{"formula": "monoclinic Al1 Bi1 O3", "sg": "Cc", "xc": "G0W0@r2SCAN (with r2SCAN's spin-orbit coupling added)", "calculated least direct gap by G0W0 with spin-orbit coupling [eV]": 4.59, "calculated excess of the least direct gap over the band gap by G0W0 with spin-orbit coupling [eV]": 0.15}
{"formula": "orthorhombic S4 Sc2 Sn1", "sg": "Pnma", "xc": "G0W0@r2SCAN (with r2SCAN's spin-orbit coupling added)", "calculated least direct gap by G0W0 with spin-orbit coupling [eV]": 2.28, "calculated excess of the least direct gap over the band gap by G0W0 with spin-orbit coupling [eV]": 0.32}
{"formula": "Lu3Sc2Al3O12 garnet", "xc": "G0W0@r2SCAN (with r2SCAN's spin-orbit coupling added)", "calculated least direct gap by G0W0 with spin-orbit coupling [eV]": 7.24, "calculated excess of the least direct gap over the band gap by G0W0 with spin-orbit coupling [eV]": 0.13}
{"formula": "trigonal Bi2 O6 Sr1", "sg": "P-31m", "xc": "G0W0@r2SCAN (with r2SCAN's spin-orbit coupling added)", "calculated least direct gap by G0W0 with spin-orbit coupling [eV]": 3.33, "calculated excess of the least direct gap over the band gap by G0W0 with spin-orbit coupling [eV]": 0.21}
{"formula": "cubic F2 Pb1", "sg": "Fm-3m", "xc": "G0W0@r2SCAN (with r2SCAN's spin-orbit coupling added)", "calculated least direct gap by G0W0 with spin-orbit coupling [eV]": 6.88, "calculated excess of the least direct gap over the band gap by G0W0 with spin-orbit coupling [eV]": 0.15}
{"formula": "monoclinic In2 Se1 Te1", "sg": "Cm", "xc": "G0W0@r2SCAN (with r2SCAN's spin-orbit coupling added)", "calculated least direct gap by G0W0 with spin-orbit coupling [eV]": 1.09, "calculated excess of the least direct gap over the band gap by G0W0 with spin-orbit coupling [eV]": 0.00}
{"formula": "triclinic Na2 O13 W4", "sg": "P-1", "xc": "G0W0@r2SCAN (with r2SCAN's spin-orbit coupling added)", "calculated least direct gap by G0W0 with spin-orbit coupling [eV]": 4.51, "calculated excess of the least direct gap over the band gap by G0W0 with spin-orbit coupling [eV]": 0.23}
{"formula": "Sb2Se2S", "sg": "P-3m1", "xc": "G0W0@r2SCAN (with r2SCAN's spin-orbit coupling added)", "calculated least direct gap by G0W0 with spin-orbit coupling [eV]": 0.30, "calculated excess of the least direct gap over the band gap by G0W0 with spin-orbit coupling [eV]": 0.00}